Calculated properties

formula; system; method; remark; shortest adsorbate–surface N–Ti distance [Å]
W(NtBu)2(NMe2)2 adsorbed on TiN(111), with a full layer of O in the places of the next N; coverage 0.68 per nm², intact; vdW-DF2; "an idealized termination; a bond of the surface opens"; 2.13